DFT results

near-interface O vacancy in a-SiO2/β-Ga2O3(-201), interface 1, 1.0 Å deep in β-Ga2O3 by HISS (remark: one site in one model; shallow levels aren't counted) => thermodynamically stable charge state with Fermi level at the valence band edge of β-Ga2O3 2 e